Calculated properties

gas-phase protolytic ligand exchange between WCl5 and HN(CH3)2 forming W(N(CH3)2)Cl4 and HCl was studied in ωB97M-V//ωB97X-D3(BJ), where its ratio of the Eckart tunneling-corrected to the uncorrected rate constant for the highest TS at 100 °C equals 1.3, its ratio of the Eckart tunneling-corrected to the uncorrected rate constant for the highest TS at 200 °C equals 1.2, its ratio of the Eckart tunneling-corrected to the uncorrected rate constant for the highest TS at 300 °C equals 1.1 and its ratio of the Eckart tunneling-corrected to the uncorrected rate constant for the highest TS at 400 °C equals 1.1.
the gas-phase abstraction Rh(acac)3 + H → Rh(CH3C(O)CHC(CH2)O)(acac)2 + H2 (acac: acetylacetonate) was studied in ωB97M-V//ωB97X-D3(BJ), where its ratio of the Eckart tunneling-corrected to the uncorrected rate constant for the highest TS at 100 °C equals 4.6, its ratio of the Eckart tunneling-corrected to the uncorrected rate constant for the highest TS at 200 °C equals 2.5, its ratio of the Eckart tunneling-corrected to the uncorrected rate constant for the highest TS at 300 °C equals 1.9 and its ratio of the Eckart tunneling-corrected to the uncorrected rate constant for the highest TS at 400 °C equals 1.6.